At the hybrid DFT (HSE06) level, interstitial H near the interface of amorphous La2O3 on amorphous HfO2 (0.7 Å into the amorphous La2O3 from interface 1, bonded to 1 O at charge +1, bonded to 1 Hf + 2 La at charge -1) (remark: one site in one model; a metastable level; not converged with the cell's size; this method missed its lab check) shows a 0/-1 CTL referenced to the VBM of amorphous La2O3 of 1.09 eV, an EC − Et (0/-1, a-La2O3) of 3.64 eV, a 0/-1 CTL referenced to the VBM of amorphous HfO2 of 1.77 eV and an EC − Et (0/-1, a-HfO2) of 3.78 eV.
At the hybrid DFT (HSE06) level, F-decorated O vacancy near the interface of amorphous La2O3 on amorphous SiO2 (6.1 angstroms inside the La2O3 (amorphous) from interface 1) (remark: one site in one model; includes a wider rearrangement of the stack; involves a charge at which the stack's own anions bond to each other; this method missed its lab check) shows a +3/+1 CTL referenced to the VBM of amorphous La2O3 of 1.37 eV.